- low-density a-InGaZnO<sub>4</sub> (ρ = 5.24 g/cm³), O atom (bonded to 3 In; 3.97 Å from the defect) at interstitial H (charge -1; as a hydroxyl; nearest metals Zn at 2.4 Å, In at 2.6 Å, In at 3.0 Å, Ga at 3.2 Å and Ga at 3.2 Å): r²SCAN (remark: not checked against measurements; a learned potential made the glass; metals trap two of the electrons, and in HSE06 such forms are almost never as stable as charge +1; includes a lasting rearrangement of the glass; without the cell's charged background, about 0.2 eV higher per unit of positive charge; with the core hole its sign may differ) initial-state O 1s core-level shift (CLS) from the mean O binding energy in the defect-free film -0.32 eV, initial-state O 1s core-level binding energy shift relative to the same atom in the defect-free structure -0.32 eV